Computed values

- Si(110), with one H on each top Si atom, etch step (*Si)(*SiH)2SiH + HF(g) + H2O(g) → (*Si)(*SiH)SiHF + *SiH2 + H2O(g) (HF breaking the Si-Si chain bond, with H2O as the proton's relay), 1.25 nm² cell: HSE06-D3(BJ)//r²SCAN+rVV10 (remark: its k-points omit Γ, so the gap may be too wide) computed thin-slab energy gap before the reaction step, taking surface states into account 2.51 eV, position of the slab's highest filled level prior to reaction, with the vacuum level set to zero -5.54 eV, E_LUMO − E_vac of the slab before reaction -3.03 eV, computed electronic gap of the thin slab model at the TS geometry, counting surface states 2.27 eV, computed E_g (thin slab with surface states, after the step, any gaseous product desorbed) 2.49 eV, highest occupied energy level of the slab relative to vacuum after the reaction step and removal of any gaseous product -5.67 eV
- α-quartz SiO2(0001) with 9.7 geminal silanols per nm², etch step (*O)2Si(OH)2 + HCOOH(g) → (*O)Si(OCHO)(OH)2 + *OH (HCOOH breaking the Si-O back bond), 1.44 nm² cell: HSE06-D3(BJ)//r²SCAN+rVV10 computed thin-slab energy gap before the reaction step, taking surface states into account 7.64 eV, position of the slab's highest filled level prior to reaction, with the vacuum level set to zero -9.30 eV, E_LUMO − E_vac of the slab before reaction -1.66 eV, computed electronic gap of the thin slab model at the TS geometry, counting surface states 6.98 eV, computed electronic gap of the thin slab model with surface-bound products, counting surface states 7.35 eV